First-principles data

PBEsol run on α-cristobalite SiO2(101) with 2.4 OSiMe3 and 2.4 OH per nm², band of the umbrella of CH3 bonded to Si (the lower in wavenumber of 2 such; one mode per cell) at the reacting site after the step O-H* + HfCl4 → O-HfCl3* + HCl, 1.6 nm² cell (remark: not checked against measurements; one of several forms of this termination; the product may have lower forms) finished: absolute IR intensity A per cell (E-field perpendicular to the surface) = 1.0 km/mol